Task: estimate the r2SCAN+D3(BJ) result for YBiO₂I₂ [P4mm, tetragonal] (+1% biaxial strain parallel to (001)) (remark: without LO-TO splitting).
Answer: top optical phonon 469 cm-1

Q: What does HSE06 give for TiIn [P4/mmm, tetragonal] (using the MnIn cell parameters) (remark: without LO-TO splitting)?
A: The top optical phonon is 211 cm-1.

Q: What does GFN1-xTB (tight binding) give for ZrMoS₄ [R3m, rhombohedral] (remark: doubtful: it relaxed to a cell whose proportions differ from the given one's by over 8%; without LO-TO splitting)?
A: The top optical phonon is 366 cm-1.

Q: What does PBEsol give for Nb2V3Fe [R-3m] (+3% biaxial strain in the (0001) plane, other dimensions held) (remark: without LO-TO splitting)?
A: The top optical phonon is 371 cm-1.